| Formula | Symmetry | Case | Method | Remark | Result |
|---|---|---|---|---|---|
| TaRhP | Pnma | (001) surface, 7.1 Å film | r2SCAN+D3(BJ)-ATM | - | D(E) averaged from about 0.2 eV below to about 0.2 eV above E$_F$ 0.671 states/eV per atom |
| NiNb$_4$ | Fmmm, #69 | - | MACE-MPA-0 (machine-learned potential) | - | bulk elastic modulus 185 GPa |
| Y$_5$SbBi$_4$ | I4/m, #87 | - | PBEsol | - | heat of formation -1.01 eV per atom |
| Ti$_2$N$_2$O | Cmc2$_1$, #36 | - | r2SCAN | doubtful | m$_h$* (harmonic average over directions) 2.063 m_e |
| CoRuMnSi(110) surface | F-43m, #216 | 6.1 Å film | r2SCAN | - | net magnetic moment μ 1.12 μ_B/atom |
| Ga$_8$P$_3$As$_5$ | Cm, #8 | neutral P monovacancy (site 1 of 3), 32-atom cell | M05 | doubtful | total spin moment per cell 0.000 Bohr magnetons; maximum site-projected spin moment 0.000 Bohr magnetons |
| ZrAg$_2$K$_2$Te$_4$ | C222, #21 | Nb-on-Zr substitution, 1 in 4 | r2SCAN+rVV10 | - | total spin moment per cell 1 Bohr magnetons; maximum site-projected spin moment 0.723 Bohr magnetons |
| Hg$_3$CdTe$_4$ | Amm2, #38 | Bi-on-Hg substitution (site 1 of 2), 1 in 12 | r2SCAN+D3(BJ)-ATM+SOC | doubtful: it includes the strain energy of another functional's geometry | ΔE$_{sub}$ 1.44 eV |